With r²SCAN, we obtain for AlAs [F-43m] (under a constant hydrostatic pressure of 4 GPa, in tension along [100], other stresses relaxed, stress and strain counted from the hydrostatic state) a ΔV/V0 at 1% tensile strain of 0.3 %, a ΔV/V0 at 2.5% tensile strain of 0.8 %, a ΔV/V0 at 5% tensile strain of 1.5 %, a ΔV/V0 at 7.5% tensile strain of 2.5 %, a ΔV/V0 at 10% tensile strain of 3.4 % and a ΔV/V0 at 12.5% tensile strain of 4.5 %.
Calculations on ScAl3 [Pm-3m] (L1_2 structure, uniaxial compression along [111], all other stress components relaxed) with r²SCAN yield a volumetric strain (expansion positive) under 12% compressive strain of -6.3 %.
Calculations on Al3Ru2 [I4/mmm] (Os2Al3-type, (010)[100] shear, other stress components relaxed) with r²SCAN yield a relative volume change at 21% shear strain of 3.7 %.
With r²SCAN, we obtain for BN [P63mc] (wurtzite-type, sheared along [1-100] on (0001) with the remaining stresses relaxed to zero) a relative volume change at 1.4% shear strain of 0.0 %, a relative volume change at 3.5% shear strain of 0.0 %, a relative volume change at 7% shear strain of 0.1 %, a relative volume change at 10.5% shear strain of 0.2 %, a relative volume change at 14% shear strain of 0.4 % and a relative volume change at 17.5% shear strain of 0.6 %.
Calculations on ZnCu [Pm-3m] (under [100] uniaxial tensile stress) with r²SCAN yield a ΔV/V0 at 1% tensile strain of 0.1 %, a ΔV/V0 at 2.5% tensile strain of 0.1 %, a ΔV/V0 at 3.1% tensile strain of 0.2 %, a ΔV/V0 at 3.8% tensile strain of 0.2 %, a ΔV/V0 at 4.4% tensile strain of 0.2 % and a ΔV/V0 at 5% tensile strain of 0.2 %.
With r²SCAN, we obtain for ordered Zn-for-Ru substitution (1 per 16 Ru sites) in Ru [P63/mmc] (electrically neutral P-6m2 cell of Ru15Zn, tensile test along [0001], fully relaxed apart from the imposed strain) (remark: run without spin, though a magnetic state lies lower at the highest stress) a ΔV/V0 at 1% tensile strain of 0.5 %, a ΔV/V0 at 2.5% tensile strain of 1.3 %, a ΔV/V0 at 5% tensile strain of 2.7 %, a ΔV/V0 at 7.5% tensile strain of 4.2 %, a ΔV/V0 at 10% tensile strain of 5.7 % and a ΔV/V0 at 12.5% tensile strain of 7.1 %.
Calculations on NbN [Fm-3m] (under equibiaxial tensile strain in the (100) plane, relaxed along the normal) with r²SCAN (remark: in r2SCAN the structure is unstable, or nearly so, even before it's strained) yield a ΔV/V0 at 0.8% biaxial strain of 1.3 %, a ΔV/V0 at 2% biaxial strain of 3.2 %, a ΔV/V0 at 4% biaxial strain of 6.4 %, a ΔV/V0 at 6% biaxial strain of 9.7 %, a ΔV/V0 at 8% biaxial strain of 13.0 % and a ΔV/V0 at 10% biaxial strain of 16.3 %.
Calculations on TiB2 [P6/mmm] (AlB2-type, uniaxial tension along [2-1-10], other stress components relaxed) with r²SCAN yield a ΔV/V0 at 1% tensile strain of 0.7 %, a ΔV/V0 at 2.5% tensile strain of 1.8 %, a ΔV/V0 at 5% tensile strain of 3.8 %, a ΔV/V0 at 7.5% tensile strain of 5.7 %, a ΔV/V0 at 10% tensile strain of 7.7 % and a ΔV/V0 at 12.5% tensile strain of 9.7 %.
Calculations on SiC [F-43m] ([100] tensile test at a constant confining pressure of 8 GPa, other stresses relaxed, stress and strain measured from the hydrostatically compressed state) with r²SCAN yield a ΔV/V0 at 15% tensile strain of 9.2 %, a ΔV/V0 at 17.5% tensile strain of 11.2 %, a ΔV/V0 at 20% tensile strain of 13.4 %, a ΔV/V0 at 22.5% tensile strain of 15.5 %, a ΔV/V0 at 25% tensile strain of 17.9 % and a ΔV/V0 at 27.5% tensile strain of 20.5 %.
With r²SCAN, we obtain for TiO2 [I41/amd] (anatase structure, in shear on (011) along [100], other stresses relaxed) a relative volume change at 1.4% shear strain of 0.0 %, a relative volume change at 3.5% shear strain of 0.0 %, a relative volume change at 7% shear strain of -0.1 %, a relative volume change at 10.5% shear strain of -0.1 %, a relative volume change at 12.2% shear strain of -0.2 % and a relative volume change at 14% shear strain of -0.3 %.
Calculations on BeTe [F-43m] (in tension along [111], other stresses relaxed) with r²SCAN yield a ΔV/V0 at 15% tensile strain of 12.0 %.
With r²SCAN, we obtain for AlTi2N [P63/mmc] (Mn+1AXn (MAX) phase, pulled along [2-1-10], remaining stress components fully relaxed) a ΔV/V0 at 1% tensile strain of 0.6 %, a ΔV/V0 at 2.5% tensile strain of 1.5 %, a ΔV/V0 at 5% tensile strain of 3.0 %, a ΔV/V0 at 7.5% tensile strain of 4.4 %, a ΔV/V0 at 10% tensile strain of 5.7 % and a ΔV/V0 at 12.5% tensile strain of 7.2 %.